1. scheelite-type SrMoO4 (space group I41/a), +3% shear strain between [001] and [110]: r2SCAN+rVV10 energy relative to the unstrained cell 1.526 meV/atom, shear stress 1.133 GPa
2. chalcopyrite CuInSe2 (space group I-42d), -1.5% biaxial strain in the (001) plane: SevenNet-0 (machine-learned potential) energy relative to the unstrained cell 1.632 meV/atom, mean in-plane stress, positive in tension -0.708 GPa
3. delafossite-type copper tantalum nitride, +1.6% biaxial strain parallel to (10-10): PET-OMAD-S (machine-learned potential) energy relative to the unstrained cell 8.559 meV/atom, mean in-plane stress, positive in tension 6.873 GPa
4. KAu₃S₂ (space group C2/m), +0.75% axial strain in the [001] direction: PET-MAD-S 1.6 (machine-learned potential) energy relative to the unstrained cell 0.116 meV/atom, uniaxial stress, positive in tension 0.038 GPa
5. GaAlSe₃ (space group C2/m), +1% biaxial strain parallel to (001): DFT-PBE energy relative to the unstrained cell 1.564 meV/atom, mean in-plane stress, positive in tension 1.259 GPa
6. MgCdZn₄O₆ (space group Cm), +1.8% shear, axes [001] and [010]: DFT-PBEsol energy relative to the unstrained cell 0.430 meV/atom, shear stress 0.606 GPa
7. In₂GaAlP₄ (space group R3m), under uniaxial strain of +2.4% in the [11-20] direction, other dimensions fixed: GFN1-xTB (tight binding) energy relative to the unstrained cell 4.655 meV/atom, uniaxial stress, positive in tension 2.573 GPa
8. ScNbNi₂ (space group Pm), under uniaxial strain of +3% in the [001] direction, other dimensions fixed: MACE-MPA-0 (machine-learned potential) energy relative to the unstrained cell 7.258 meV/atom, uniaxial stress, positive in tension 4.898 GPa